Calculated properties

formula; functional; remark; result
SmSF(001)/GaAs(110) junction; r2SCAN+rVV10; -; "interface separation energy 0.695 J m⁻²; shortest film–substrate distance 2.48 Å; interface dipole -0.236 eV"
Rb2S5(001)/SnO2(110) junction; r2SCAN+rVV10; -; "interface separation energy 0.850 J m⁻²; shortest film–substrate distance 2.55 Å; interface dipole -2.90 eV"
YZn(111)/Hf(0001) junction; r2SCAN+rVV10; -; "interface separation energy 3.06 J m⁻²; shortest film–substrate distance 2.78 Å; work function difference (YZn minus Hf) -0.815 eV"
F-43m ZnSe(111)A on R-3m Sr2NI(0001); r2SCAN+rVV10; -; "interface separation energy 0.796 J m⁻²; shortest film–substrate distance 2.60 Å; interface dipole -1.07 eV"
VRh3(100)/Cu(100) junction; r2SCAN+rVV10; -; "interface separation energy 3.86 J m⁻²; shortest film–substrate distance 2.42 Å; work function difference (VRh3 minus Cu) 0.440 eV"
HfRu(110)/HfS2(0001) junction; r2SCAN+rVV10; this method failed a lab check: work of separation; interface separation energy 1.82 J m⁻²
Pm-3m K3OI(100) on P-3m1 Ge2As2Te5(0001); r2SCAN+rVV10; -; "interface separation energy 0.546 J m⁻²; shortest film–substrate distance 2.05 Å; interface dipole -2.00 eV"
NiTe2(0001)/SiC(110) (F-43m) junction; r2SCAN+rVV10; this method failed a lab check: work of separation; interface separation energy 1.02 J m⁻²